Calculated properties

## TlHfTe$_{2}$ [R$\bar{3}$m, no. 166]
r2SCAN+rVV10 results
formation energy: -0.67 eV per atom

## FeSiB [C2/m, no. 12], double counting: fixed, kelvin: 600, wavelength: 633
r2SCAN+DMFT at 600 K with a fixed double counting results
paramagnet's gap in DMFT's optics: 0.0 eV
reflectance at 633 nm by DMFT: 48 %
absorption coefficient at 633 nm by DMFT: 46.4 per μm
weight of the conductivity under 0.5 eV by DMFT, as a share of the bands': 74 %
solar absorptance of a metal's flat surface by DMFT: 53 %
daylight transmittance of a metal's 10 nm film by DMFT: 23 %

## YAuZn$_{4}$ [P$\bar{6}$m2, no. 187]
DFT-r2SCAN results
bulk modulus: 102 GPa

## Sr2Ir2Cu [Immm]
DFT-r2SCAN results
density: 9.28 g/cm³
energy above competing phases: 15 meV/atom
cohesive energy: 4.62 eV/atom
states at Fermi level: 0.29 per eV per atom

## Na$_{2}$MgZr(PO$_{4}$)$_{2}$(SO$_{4}$) [Cc, no. 9]
r2SCAN+rVV10 results
density: 3.02 g/cm³
energy above competing phases: 46 meV/atom
cohesive energy: 5.45 eV/atom

## 1T-TiSe$_{2}$ [P$\bar{3}$m1, no. 164]
DFT-r2SCAN results
mean ε2 of the transitions between bands from 800 to 2500 nm: 16.1
mean absorption of a small sphere in water from 700 to 1350 nm: 4.2 μm² per μm³
mean absorption of a small sphere in water from 400 to 700 nm: 15.7 μm² per μm³

## HgSnAs$_{2}$(101) [I$\bar{4}$2d, no. 122]
r2SCAN+rVV10 results
surface energy: 0.52 J/m²

## Ca$_{3}$AgSn$_{3}$(20$\bar{1}$) [C2/m, no. 12]
DFT-r2SCAN results
work function: 3.04 eV